Within SevenNet-l3i5 (machine-learned potential), the (111) face of Mg2Si (magnesium silicide) (space group #225) (d_slab = 7.3 Å) is found to have a surface energy of 0.5 J/m2. Within PBEsol, the (110) face of CuAgAuPd (space group #99) (d_slab = 6.1 Å) is found to have a surface energy of 1.5 J/m2. Within optB88-vdW, a neutral Ca interstitial in Ca3Mg3In8 (space group C2/m) (28-atom cell) is found to have a density of states within about 0.4 eV of the Fermi level of 0.401 states/eV per atom. Within r2SCAN, the neutral silver vacancy (site 1 of 4) in CuAg3 (space group #123) (Cu-rich environment, 32 atoms per supercell) is found to have a defect formation energy of 1.2 eV. A freestanding sheet of Bi5SbSe2Te7 (space group #8) (N = 2 layers) was studied in HSE06+D3, where its mean distance to the nearest neighbour equals 3.025 Å, its height between the outermost atoms equals 17.68 Å and its mean spacing of the layers equals 10.36 Å. Within HSE06, a bismuth atom occupying a tin lattice site (4-fold site) in Sn3GaRh4La2 (space group #21) (site fraction 1/9) (remark: doubtful: it includes the strain energy of another functional's geometry) is found to have a substitution energy of 0.4 eV. Neutral interstitial mercury in Zn2HgSeTe2 (space group #1) (simulation box of 24 atoms) was studied in LDA, where its calculated gap between filled and empty levels equals 0.000 eV. In the lab, CuO (C2/c) shows a work function of 5.34 eV (photoemission). Within PBEsol, the (100) face of CuO (cupric oxide) (space group #87) (d_slab = 3.4 Å) is found to have a work function of 5.0 eV. O substituting for N (6-fold site) in SrHf3N4 (space group P63/mmc) (1 in 24) was studied in HSE06, where its density of states within about 0.4 eV of the Fermi level equals 0.183 states/eV per atom. Within PBEsol, the (100) face of IrAsTe (space group #31) (d_slab = 9.8 Å) is found to have a surface energy of 1.5 J/m2. Au2RhSr8 (space group #12) was studied in rev-vdW-DF2, where its density of states within about 0.4 eV of the Fermi level equals 0.711 states/eV per atom. The (110) face of Ga3AuSc4 (space group #123) (d_slab = 7.1 Å) was studied in r2SCAN+D3(BJ)-ATM, where its work function equals 4.0 eV. The (100) surface of NaMg2AlS4 (space group I-42m) (12.0 Å film) was studied in HSE06, where its surface energy equals 0.8 J/m2. Within r2SCAN, the (101) face of Au4Nb (space group #139) (d_slab = 5.7 Å) is found to have a density of states within about 0.2 eV of the Fermi level of 0.418 states/eV per atom. Within r2SCAN, a vanadium atom occupying a niobium lattice site in Au2Nb (space group #191) (site fraction 1/9) is found to have a lattice constant a of 4.658 Å, a lattice constant c of 2.742 Å, a mean distance from the doped site to its 14 nearest neighbours of 2.982 Å and a change in volume per atom of -0.197 %. A film with its surfaces parallel to the (11-20) planes of Au3Pt (roughly 7 Å in thickness, a {110} face of the cubic parent, outermost gold substituted with palladium) was studied in HSE06, where its calculated band gap equals 0.0 eV.